Calculated properties

According to r²SCAN+rVV10, C12H19BO3 (space group P-1) has an average QTAIM atomic volume of C of 9.5 Å^3, an average QTAIM atomic volume of H of 6.2 Å^3, an average QTAIM atomic volume of B of 2.0 Å^3 and an average QTAIM atomic volume of O of 16.7 Å^3.
According to r2SCAN, LaPt4Al6 (space group P-6m2) has a shortest Pt–Al distance of 2.53 angstrom and a shortest La–Pt distance of 3.26 angstrom.
According to r2SCAN, K4P2Se6·4H2O (space group Cmce) has a K 3p orbital occupancy per atom of 6.0, a DOS-weighted average of E − E_VBM over occupied K 3p states of -13.04 eV, a H 1s orbital occupancy per atom of 0.4, a DOS-weighted average of E − E_VBM over occupied H 1s states of -8.06 eV, a P 3p orbital occupancy per atom of 2.3 and a DOS-weighted average of E − E_VBM over occupied P 3p states of -4.31 eV.
At the r2SCAN level, Sc6Ag5 (space group Immm) shows an electronic DOS at the Fermi energy of 0.76 per eV per atom.
According to r2SCAN, Ca2YAl (space group P4mm) has a reflectance at 450 nm of 51 %, a reflectance at 550 nm of 58 %, a reflectance at 633 nm of 65 % and a reflectance at 650 nm of 64 %.
At the r²SCAN+rVV10 level, KMo2O2F9 (space group P2/c) shows a calculated energy band gap of 4.04 eV.
According to r2SCAN, Sr2Au7In2 (space group C2/m) has a bare Drude plasma energy of 5.06 eV, a lowest of the three principal unscreened plasma energies of 4.07 eV, a lowest bulk plasmon energy of 8.44 eV, a −ε_1/ε_2 at 633 nm of 0.98, a fraction of incident sunlight absorbed by an opaque specimen of 29 % and a light transmittance τ_v of a 10 nm layer of 36 %.
According to r2SCAN, cubic CuIr2S4 has an abs. cross section per particle volume (small sphere in water, 400–700 nm) of 7.5 μm²/μm³ and an abs. cross section per particle volume (small sphere in water, 700–1350 nm) of 6.7 μm²/μm³.
At the r2SCAN level, ErPd2In (space group Fm-3m) shows an imaginary part of the interband dielectric function at 0.5 eV of 60, an imaginary part of the interband dielectric function at 0.75 eV of 41, an imaginary part of the interband dielectric function at 1 eV of 34, an imaginary part of the interband dielectric function at 1.25 eV of 18, an imaginary part of the interband dielectric function at 1.5 eV of 8.7 and an imaginary part of the interband dielectric function at 2 eV of 4.3.
At the r2SCAN level, tetragonal palladous oxide (space group P42/mmc) shows an elastic modulus c11 of 252 GPa, an elastic modulus c12 of 94.1 GPa, an elastic modulus c13 of 162 GPa, an elastic modulus c33 of 355 GPa, an elastic modulus c44 of 24.7 GPa and an elastic modulus c66 of 17.5 GPa.
According to r2SCAN, Ti3MnFe4 (space group P4/mmm) has a Re(ε) at 633 nm of 3.1 and an imaginary permittivity ε″ at 633 nm of 18.
According to HSE06, RbGaHfSe3 (space group P21/m) has a calculated energy band gap of 0.49 eV.
According to r2SCAN, CsPO2F2 (space group Pnma) has a V_zz(Cs) of 2.78 ×10²¹ V/m², a Cs-site field-gradient asymmetry parameter of 0.79, a modulus of the cesium nuclear quadrupole coupling e²Qq/h of 0.230 MHz, a position of the highest-frequency peak in the cesium NQR spectrum of 0.046 MHz, a V_zz(P) of -10.4 ×10²¹ V/m² and a P-site field-gradient asymmetry parameter of 0.46.
At the r2SCAN level, Ba2MgZn (space group P4/mmm) shows a CIELAB lightness L* of 81, a CIELAB a* (+ red, − green) of -12, a b* coordinate in CIELAB colour space of 5 and a chroma C* of 13.
According to r2SCAN, Ca4PdO6 (space group R-3c) has a V_zz(O) of 11.9 ×10²¹ V/m², an O-site field-gradient asymmetry parameter of 0.15, a modulus of the oxygen nuclear quadrupole coupling e²Qq/h of 7.39 MHz and a position of the highest-frequency peak in the oxygen NQR spectrum of 2.21 MHz.
At the r2SCAN level, Y2Ni3CuP4 (space group P-4m2) shows a reflectance at 450 nm of 50 %, a reflectance at 550 nm of 49 %, a reflectance at 633 nm of 47 % and a reflectance at 650 nm of 46 %.